[r²SCAN + spin-orbit coupling + Boltzmann transport with a constant mean free path] InMo6S8 (R-3), r2SCAN structure (remark: the same calculation in r2SCAN missed its lab check; the mean Hall coefficient's sign depends on the scattering that is assumed): weak-field ordinary Hall coefficient at 295 K with the magnetic field along the a axis = 1.45 ×10⁻¹⁰ m³/C, normal Hall coefficient at 295 K in a weak magnetic field parallel to c (negative for n-type conduction) = 10.8 ×10⁻¹⁰ m³/C, ordinary Hall coefficient R0 in the weak-field limit at 295 K, averaged over directions (negative for electron-like carriers) = 4.57 ×10⁻¹⁰ m³/C
[LAK + Boltzmann transport with a constant mean free path] Nb5Ni4P4 (I4/m, no. 87), r2SCAN-optimized geometry (remark: the same calculation in r2SCAN missed its lab check; a component's sign depends on the scattering that is assumed): weak-field ordinary Hall coefficient at 295 K with the magnetic field along the a axis = 1.81 ×10⁻¹⁰ m³/C, normal Hall coefficient at 295 K in a weak magnetic field parallel to c (negative for n-type conduction) = 2.93 ×10⁻¹⁰ m³/C, ordinary Hall coefficient R0 in the weak-field limit at 295 K, averaged over directions (negative for electron-like carriers) = 2.18 ×10⁻¹⁰ m³/C
[r²SCAN + spin-orbit coupling + Boltzmann transport with a constant relaxation time] BaCu8P4 (I4/m, no. 87), r2SCAN-optimized geometry (remark: the same calculation in r2SCAN missed its lab check on Hall coefficients for a constant mean free path; so anisotropic that a polycrystal's value can lie far from the mean): weak-field ordinary Hall coefficient at 295 K with the magnetic field along the a axis = 2.72 ×10⁻¹⁰ m³/C, normal Hall coefficient at 295 K in a weak magnetic field parallel to c (negative for n-type conduction) = 10.5 ×10⁻¹⁰ m³/C, ordinary Hall coefficient R0 in the weak-field limit at 295 K, averaged over directions (negative for electron-like carriers) = 5.32 ×10⁻¹⁰ m³/C
[HSE06 + Boltzmann transport with a constant relaxation time] CaRhSn2 (Cmcm, no. 63), after r2SCAN structural relaxation, unit cell with a < c < b (remark: the same calculation in r2SCAN missed its lab check on Hall coefficients for a constant mean free path; a component's sign depends on the scattering that is assumed): weak-field ordinary Hall coefficient at 295 K with the magnetic field along the a axis = 2.87 ×10⁻¹⁰ m³/C, ordinary Hall coefficient R0 at 295 K in a weak field parallel to b (negative for electron-like carriers) = 5.35 ×10⁻¹⁰ m³/C, normal Hall coefficient at 295 K in a weak magnetic field parallel to c (negative for n-type conduction) = 3.69 ×10⁻¹⁰ m³/C, ordinary Hall coefficient R0 in the weak-field limit at 295 K, averaged over directions (negative for electron-like carriers) = 3.97 ×10⁻¹⁰ m³/C
[LAK + Boltzmann transport with a constant relaxation time] HfSiV (P4/nmm, no. 129), r2SCAN-optimized geometry (remark: the same calculation in r2SCAN missed its lab check on Hall coefficients for a constant mean free path; so anisotropic that a polycrystal's value can lie far from the mean): weak-field ordinary Hall coefficient at 295 K with the magnetic field along the a axis = 2.90 ×10⁻¹⁰ m³/C, normal Hall coefficient at 295 K in a weak magnetic field parallel to c (negative for n-type conduction) = 0.168 ×10⁻¹⁰ m³/C, ordinary Hall coefficient R0 in the weak-field limit at 295 K, averaged over directions (negative for electron-like carriers) = 1.99 ×10⁻¹⁰ m³/C
[r²SCAN + Boltzmann transport with a constant mean free path] HfRe2 (P63/mmc), r2SCAN structure (remark: this method missed its lab check; the bands' parts of the mean Hall coefficient nearly cancel, so unequal scattering could change even its sign): weak-field ordinary Hall coefficient at 295 K with the magnetic field along the a axis = -0.788 ×10⁻¹⁰ m³/C, normal Hall coefficient at 295 K in a weak magnetic field parallel to c (negative for n-type conduction) = 3.87 ×10⁻¹⁰ m³/C, ordinary Hall coefficient R0 in the weak-field limit at 295 K, averaged over directions (negative for electron-like carriers) = 0.764 ×10⁻¹⁰ m³/C
[PBEsol + Boltzmann transport with a constant mean free path] AlNaSi (P4/nmm, no. 129), r2SCAN-optimized geometry (remark: the same calculation in r2SCAN missed its lab check; a component's sign depends on the scattering that is assumed; so anisotropic that a polycrystal's value can lie far from the mean): weak-field ordinary Hall coefficient at 295 K with the magnetic field along the a axis = 92.8 ×10⁻¹⁰ m³/C, normal Hall coefficient at 295 K in a weak magnetic field parallel to c (negative for n-type conduction) = 6.02 ×10⁻¹⁰ m³/C, ordinary Hall coefficient R0 in the weak-field limit at 295 K, averaged over directions (negative for electron-like carriers) = 63.9 ×10⁻¹⁰ m³/C
[LAK + Boltzmann transport with a constant mean free path] AuLi2Tl (F-43m, no. 216), r2SCAN-optimized geometry (remark: the same calculation in r2SCAN missed its lab check; the lattice has imaginary phonons at 295 K in one or more functionals): weak-field ordinary Hall coefficient at 295 K = 0.588 ×10⁻¹⁰ m³/C
[PBEsol + Boltzmann transport with a constant mean free path] FeB-type PtY (Pnma, no. 62), r2SCAN-relaxed structure, b < c < a (remark: the same calculation in r2SCAN missed its lab check; a component's sign depends on the scattering that is assumed): weak-field ordinary Hall coefficient at 295 K with the magnetic field along the a axis = -0.585 ×10⁻¹⁰ m³/C, ordinary Hall coefficient R0 at 295 K in a weak field parallel to b (negative for electron-like carriers) = -0.398 ×10⁻¹⁰ m³/C, normal Hall coefficient at 295 K in a weak magnetic field parallel to c (negative for n-type conduction) = 0.818 ×10⁻¹⁰ m³/C, ordinary Hall coefficient R0 in the weak-field limit at 295 K, averaged over directions (negative for electron-like carriers) = -0.055 ×10⁻¹⁰ m³/C
[r²SCAN + Boltzmann transport with a constant relaxation time] C14 WBe2 (P63/mmc), r2SCAN structure (remark: this method missed its lab check on Hall coefficients for a constant mean free path; the mean Hall coefficient's sign depends on the scattering that is assumed): weak-field ordinary Hall coefficient at 295 K with the magnetic field along the a axis = -2.84 ×10⁻¹⁰ m³/C, normal Hall coefficient at 295 K in a weak magnetic field parallel to c (negative for n-type conduction) = 1.17 ×10⁻¹⁰ m³/C, ordinary Hall coefficient R0 in the weak-field limit at 295 K, averaged over directions (negative for electron-like carriers) = -1.50 ×10⁻¹⁰ m³/C
[PBEsol + Boltzmann transport with a constant relaxation time] Ge3LaTi (P63/mmc, no. 194), r2SCAN-optimized geometry (remark: the same calculation in r2SCAN missed its lab check on Hall coefficients for a constant mean free path; a component's sign depends on the scattering that is assumed): weak-field ordinary Hall coefficient at 295 K with the magnetic field along the a axis = -0.299 ×10⁻¹⁰ m³/C, normal Hall coefficient at 295 K in a weak magnetic field parallel to c (negative for n-type conduction) = -0.087 ×10⁻¹⁰ m³/C, ordinary Hall coefficient R0 in the weak-field limit at 295 K, averaged over directions (negative for electron-like carriers) = -0.228 ×10⁻¹⁰ m³/C
[LAK + Boltzmann transport with a constant relaxation time] AuGeLi2 (F-43m, no. 216), r2SCAN-optimized geometry (remark: the same calculation in r2SCAN missed its lab check on Hall coefficients for a constant mean free path): weak-field ordinary Hall coefficient at 295 K = 1.91 ×10⁻¹⁰ m³/C
[HSE06 + Boltzmann transport with a constant mean free path] Ni2SnP (Pnma), r2SCAN structure, axes b < c < a (remark: the same calculation in r2SCAN missed its lab check; so anisotropic that a polycrystal's value can lie far from the mean): weak-field ordinary Hall coefficient at 295 K with the magnetic field along the a axis = 3.76 ×10⁻¹⁰ m³/C, ordinary Hall coefficient R0 at 295 K in a weak field parallel to b (negative for electron-like carriers) = -1.44 ×10⁻¹⁰ m³/C, normal Hall coefficient at 295 K in a weak magnetic field parallel to c (negative for n-type conduction) = 1.15 ×10⁻¹⁰ m³/C, ordinary Hall coefficient R0 in the weak-field limit at 295 K, averaged over directions (negative for electron-like carriers) = 1.16 ×10⁻¹⁰ m³/C
[PBEsol + Boltzmann transport with a constant mean free path] AuNa2Sn3 (P63/mmc, no. 194), r2SCAN-optimized geometry (remark: the same calculation in r2SCAN missed its lab check; the mean Hall coefficient's sign depends on the scattering that is assumed): weak-field ordinary Hall coefficient at 295 K with the magnetic field along the a axis = -30.6 ×10⁻¹⁰ m³/C, normal Hall coefficient at 295 K in a weak magnetic field parallel to c (negative for n-type conduction) = 5.92 ×10⁻¹⁰ m³/C, ordinary Hall coefficient R0 in the weak-field limit at 295 K, averaged over directions (negative for electron-like carriers) = -18.4 ×10⁻¹⁰ m³/C
[LAK + Boltzmann transport with a constant relaxation time] LiRuSn4 (I4/mcm), r2SCAN structure (remark: the same calculation in r2SCAN missed its lab check on Hall coefficients for a constant mean free path; so anisotropic that a polycrystal's value can lie far from the mean): weak-field ordinary Hall coefficient at 295 K with the magnetic field along the a axis = 5.51 ×10⁻¹⁰ m³/C, normal Hall coefficient at 295 K in a weak magnetic field parallel to c (negative for n-type conduction) = 12.7 ×10⁻¹⁰ m³/C, ordinary Hall coefficient R0 in the weak-field limit at 295 K, averaged over directions (negative for electron-like carriers) = 7.92 ×10⁻¹⁰ m³/C
[LAK + Boltzmann transport with a constant relaxation time] Cs2Cu5Se4 (Cmcm, no. 63), after r2SCAN structural relaxation, unit cell with a < c < b (remark: the same calculation in r2SCAN missed its lab check on Hall coefficients for a constant mean free path; a component's sign depends on the scattering that is assumed; so anisotropic that a polycrystal's value can lie far from the mean; numerically unsure, as it hardly conducts in one direction): weak-field ordinary Hall coefficient at 295 K with the magnetic field along the a axis = 83.3 ×10⁻¹⁰ m³/C, ordinary Hall coefficient R0 at 295 K in a weak field parallel to b (negative for electron-like carriers) = 10.3 ×10⁻¹⁰ m³/C, normal Hall coefficient at 295 K in a weak magnetic field parallel to c (negative for n-type conduction) = -5.11 ×10⁻¹⁰ m³/C, ordinary Hall coefficient R0 in the weak-field limit at 295 K, averaged over directions (negative for electron-like carriers) = 29.5 ×10⁻¹⁰ m³/C
[HSE06 + Boltzmann transport with a constant relaxation time] AuCu3-type lanthanum tristannide, r2SCAN-optimized geometry (remark: the same calculation in r2SCAN missed its lab check on Hall coefficients for a constant mean free path): weak-field ordinary Hall coefficient at 295 K = -0.398 ×10⁻¹⁰ m³/C
[HSE06 + Boltzmann transport with a constant relaxation time] BaZnPb (P63/mmc), r2SCAN structure (remark: the same calculation in r2SCAN missed its lab check on Hall coefficients for a constant mean free path; its Fermi surface is small, so slight doping could change this greatly; a component's sign depends on the scattering that is assumed; so anisotropic that a polycrystal's value can lie far from the mean): weak-field ordinary Hall coefficient at 295 K with the magnetic field along the a axis = 144 ×10⁻¹⁰ m³/C, normal Hall coefficient at 295 K in a weak magnetic field parallel to c (negative for n-type conduction) = 124 ×10⁻¹⁰ m³/C, ordinary Hall coefficient R0 in the weak-field limit at 295 K, averaged over directions (negative for electron-like carriers) = 137 ×10⁻¹⁰ m³/C
[r²SCAN + spin-orbit coupling + Boltzmann transport with a constant relaxation time] NbPdSi (Pnma, no. 62), after r2SCAN structural relaxation, unit cell with b < a < c (remark: the same calculation in r2SCAN missed its lab check on Hall coefficients for a constant mean free path): weak-field ordinary Hall coefficient at 295 K with the magnetic field along the a axis = -3.56 ×10⁻¹⁰ m³/C, ordinary Hall coefficient R0 at 295 K in a weak field parallel to b (negative for electron-like carriers) = -5.85 ×10⁻¹⁰ m³/C, normal Hall coefficient at 295 K in a weak magnetic field parallel to c (negative for n-type conduction) = -2.67 ×10⁻¹⁰ m³/C, ordinary Hall coefficient R0 in the weak-field limit at 295 K, averaged over directions (negative for electron-like carriers) = -4.02 ×10⁻¹⁰ m³/C
[LAK + Boltzmann transport with a constant mean free path] RhTe (P63/mmc), r2SCAN structure (remark: the same calculation in r2SCAN missed its lab check; the mean Hall coefficient's sign depends on the scattering that is assumed): weak-field ordinary Hall coefficient at 295 K with the magnetic field along the a axis = -0.448 ×10⁻¹⁰ m³/C, normal Hall coefficient at 295 K in a weak magnetic field parallel to c (negative for n-type conduction) = -1.09 ×10⁻¹⁰ m³/C, ordinary Hall coefficient R0 in the weak-field limit at 295 K, averaged over directions (negative for electron-like carriers) = -0.662 ×10⁻¹⁰ m³/C
[r²SCAN + Boltzmann transport with electron-phonon scattering] InLi2Mg (Fm-3m, no. 225) (remark: this method missed its lab check on Hall coefficients for a constant mean free path): weak-field ordinary Hall coefficient at 295 K = 1.56 ×10⁻¹⁰ m³/C, phonon-limited μH(295 K) = 18 cm2/V·s
[LAK + Boltzmann transport with a constant mean free path] InPd2 (Pnma, no. 62), after r2SCAN structural relaxation, unit cell with b < a < c (remark: the same calculation in r2SCAN missed its lab check; the mean Hall coefficient's sign depends on the scattering that is assumed; so anisotropic that a polycrystal's value can lie far from the mean): weak-field ordinary Hall coefficient at 295 K with the magnetic field along the a axis = 0.699 ×10⁻¹⁰ m³/C, ordinary Hall coefficient R0 at 295 K in a weak field parallel to b (negative for electron-like carriers) = -3.58 ×10⁻¹⁰ m³/C, normal Hall coefficient at 295 K in a weak magnetic field parallel to c (negative for n-type conduction) = 1.52 ×10⁻¹⁰ m³/C, ordinary Hall coefficient R0 in the weak-field limit at 295 K, averaged over directions (negative for electron-like carriers) = -0.454 ×10⁻¹⁰ m³/C
[LAK + Boltzmann transport with a constant mean free path] BrMo3S3 (R-3, no. 148), r2SCAN-optimized geometry (remark: the same calculation in r2SCAN missed its lab check; a component's sign depends on the scattering that is assumed): weak-field ordinary Hall coefficient at 295 K with the magnetic field along the a axis = 2.87 ×10⁻¹⁰ m³/C, normal Hall coefficient at 295 K in a weak magnetic field parallel to c (negative for n-type conduction) = 0.704 ×10⁻¹⁰ m³/C, ordinary Hall coefficient R0 in the weak-field limit at 295 K, averaged over directions (negative for electron-like carriers) = 2.15 ×10⁻¹⁰ m³/C
[PBEsol + Boltzmann transport with a constant relaxation time] Ni2TaTe2 (Pnma, no. 62), after r2SCAN structural relaxation, unit cell with b < a < c (remark: the same calculation in r2SCAN missed its lab check on Hall coefficients for a constant mean free path; without dispersion, so weakly bound layers or chains may lie too far apart; the mean Hall coefficient's sign depends on the scattering that is assumed; so anisotropic that a polycrystal's value can lie far from the mean; numerically unsure, as it hardly conducts in one direction): weak-field ordinary Hall coefficient at 295 K with the magnetic field along the a axis = 2.77 ×10⁻¹⁰ m³/C, ordinary Hall coefficient R0 at 295 K in a weak field parallel to b (negative for electron-like carriers) = -4.32 ×10⁻¹⁰ m³/C, normal Hall coefficient at 295 K in a weak magnetic field parallel to c (negative for n-type conduction) = 7.37 ×10⁻¹⁰ m³/C, ordinary Hall coefficient R0 in the weak-field limit at 295 K, averaged over directions (negative for electron-like carriers) = 1.94 ×10⁻¹⁰ m³/C